Calculated properties

Compound & Case & Theory & Remark & Result \\
\hline
the reaction CHC* → C2* + H* on Ru(0001) precovered with 3.9 O per nm² & 1.02 nm² cell & optB88-vdW//rev-vdW-DF2 & not checked against measurements & ΔE$_{rxn}$ (species adsorbed separately) 0.80 eV \\
*CH$_{3}$N(CH$_{3}$)CHCN(CH$_{3}$)CH$_{3}$ → *CH$_{3}$N(CH$_{2}$)CHCN(CH$_{3}$)CH$_{3}$ + *H over Co(0001) & - & RPBE//rev-vdW-DF2 & not checked against measurements & ΔE$_{rxn}$ (species adsorbed separately) 0.13 eV \\
MoO$_{2}$N(ad) → MoO$_{2}$(ad) + N(ad) on β-Mo$_{2}$N(001) (Mo/N-terminated) & - & RPBE//rev-vdW-DF2 & this method puts whole depositions too far uphill & ΔE$_{rxn}$ (species adsorbed separately) -0.40 eV \\
adsorbate-free InAs(001)-β2(2×4) & reaction 2 As (top layer) → As2(g) + a dimer vacancy (desorption of a group V dimer) at the two atoms of one dimer (bare As and bare As), first-layer dimer, supercell area 2.96 nm² & rev-vdW-DF2//r2SCAN+rVV10 & not checked against measurements; for the first to leave a perfect terrace & energy of reaction to the separated products 2.48 eV \\
the reaction CHNH2* → NH2* + CH* on Si-terminated ZrSi2(021) (axes c < a < b) & - & r2SCAN+rVV10//rev-vdW-DF2 & not checked against measurements & ΔE$_{rxn}$ (species adsorbed separately) -1.65 eV \\
elementary step CH$_{3}$NH$_{2}$* + * → CH$_{3}$NH* + H* on θ-CuAl$_{2}$(001) with Al termination & - & r2SCAN+rVV10//rev-vdW-DF2 & not checked against measurements & ΔE$_{rxn}$ (species adsorbed separately) -0.36 eV \\
*MoOF$_{2}$ → *MoOF + *F over Mo(110) & - & r2SCAN+rVV10//rev-vdW-DF2 & this method puts whole depositions too far uphill & ΔE$_{rxn}$ (species adsorbed separately) -0.36 eV \\
cyclo[CCH$_{2}$CH$_{2}$CH(O)CHCH$_{2}$CH$_{2}$CH]* → cyclo[CCH(O)CH$_{2}$CH$_{2}$CCHCH$_{2}$CH$_{2}$]* + H* on Rh(111) & - & rev-vdW-DF2 & not checked against measurements & ΔE$_{rxn}$ (species adsorbed separately) -0.41 eV \\
reaction MoCl5* + Si* → MoCl4* + SiCl* on Si-terminated hexagonal MoSi2(10-11) & - & rev-vdW-DF2 & this method puts whole depositions too far uphill; the surface itself rearranges & ΔE$_{rxn}$ (species adsorbed separately) -0.40 eV \\
*CHCHCCHO → *CHCHCCH + *O over Cu(111) & - & r2SCAN+rVV10//rev-vdW-DF2 & not checked against measurements & ΔE$_{rxn}$ (species adsorbed separately) 0.67 eV \\
CH$_{3}$CH$_{2}$CHCH$_{2}$(ads) → CH$_{3}$CH$_{2}$CHCH(ads) + H(ads) on Si-terminated PtSi(011) (axes b < a < c) & - & rev-vdW-DF2 & not checked against measurements & ΔE$_{rxn}$ (species adsorbed separately) 0.30 eV \\
the reaction HCO* → CH* + O* on Ir(211) & - & RPBE//rev-vdW-DF2 & not checked against measurements & ΔE$_{rxn}$ (species adsorbed separately) -0.29 eV \\
hydroxylated monoclinic ZrO2(-111), with 4.5 bridging OH per nm² & reaction Ru(EtCp)(NC4H4) → Ru(NC4H4)* + EtCp* (Ru(EtCp)(NC4H4) = (ethylcyclopentadienyl)(pyrrolyl)ruthenium), 1.33 nm² cell & HSE06-D3(BJ)//r2SCAN+rVV10 & not checked against measurements & reaction energy to the adsorbed products, relative to the separated reactants 0.93 eV \\
*CH$_{3}$C(CH$_{3}$)OH → *CH$_{3}$C(CH$_{3}$)O + *H over Ni(111) & - & rev-vdW-DF2 & not checked against measurements & ΔE$_{rxn}$ (species adsorbed separately) -0.54 eV \\
the reaction Ni(dmap)* + H* → Ni* + Hdmap* on Ni-terminated δ-Ni2Si(100) (axes b < a < c) & Hdmap: 1-dimethylamino-2-propanol, dmap: 1-dimethylamino-2-propoxide & RPBE//rev-vdW-DF2 & this method puts whole depositions too far uphill & ΔE$_{rxn}$ (species adsorbed separately) 0.22 eV \\
otherwise H-passivated Si(001)-2×1 surface & reaction SiH2CH3* + H* → SiH2* + CH4(g) (elimination from an adsorbed fragment; the group's CH3 leaves with the other site's H) at neighbouring atoms of two dimers in one row (Ge-SiH2CH3 and Ge-H), 2.36 nm² supercell & RPBE//r2SCAN+rVV10 & not checked against measurements & reaction energy including product desorption, at the best site found 0.48 eV \\